Within r2SCAN meta-GGA, manganese dissolved at low concentration in ScCo3C (Pm-3m, #221) (remark: it replaces Sc; with a chemical potential of -0.83 eV for the replaced atom) is found to have a heat of solution ΔH_sol from the pure element of 0.14 eV.
the (001) Cu2ZnGeTe4 surface (I-4, #82) (terminated by half a plane of Te, with CuGe beneath) was studied in r²SCAN+rVV10, where its work function equals 5.64 eV.
Within r2SCAN meta-GGA, the (110) surface of Zn3Sn2O7 (Cmc21) (ending in O over Zn, from the bulk band edges) is found to have an IP of 7.60 eV.
A random substitutional alloy of SrZr0.75Sn0.25O3 (Pnma, #62) was studied in r2SCAN meta-GGA, where its mean nearest-neighbour Zr–O distance equals 2.10 angstrom and its mean nearest-neighbour Sn–O distance equals 2.07 angstrom.
The (20-1) surface of Ga2Se5 (C2/m) (ending in Se over Se and Ga, from the bulk band edges) was studied in r²SCAN+rVV10, where its CBM depth below vacuum equals 4.10 eV.
A native O interstitial (O_i) in Li5ReO6 (C2/m, #12) (growth conditions giving the lowest defect formation energy) was studied in r²SCAN with HSE06 band edges, where its energy of defect formation with the Fermi level at the gap centre equals 2.87 eV.
Al-site Si (Si_Al) in AgZn2AlS4 (I-42m, #121) (growth conditions giving the lowest defect formation energy) was studied in r²SCAN with HSE06 band edges, where its energy of defect formation with the Fermi level at the gap centre equals 0.42 eV.
The In vacancy (Vac_In) in CrVO4-type indium vanadate was studied in r²SCAN with HSE06 band edges, where its number of unpaired electrons (q = +2) equals 1, its number of unpaired electrons (q = 0) equals 1, its number of unpaired electrons (q = -1) equals 0.00, its number of unpaired electrons (q = -2) equals 1 and its number of unpaired electrons (q = -3) equals 0.00.